At the r2SCAN level, a MgNi$_2$O$_4$(001) slab (I4$_1$/amd) shows a surface energy γ of 0.85 J/m². According to r2SCAN, a TaMn$_2$Pt$_9$(113) slab (P4/mmm) has a workfunction of 5.17 eV.